DFT results

## α-cristobalite SiO2(101) with 4.9 single silanols per nm², band of the torsion of OH bonded to Si (the higher in wavenumber of 2 such; one mode per cell) at the reacting site after the step Hf-O-H* + GaMe3 → Hf-O-GaMe2* + CH4 (earlier: HfCl4 binds at O-H and loses Cl as HCl, then H2O replaces the grafted group's Cl with OH, releasing HCl (three times)), 1.6 nm² cell
r2SCAN+rVV10 results
remark: not checked against measurements; the product may have lower forms
infrared band strength per cell for out-of-plane polarisation: 5.0 km/mol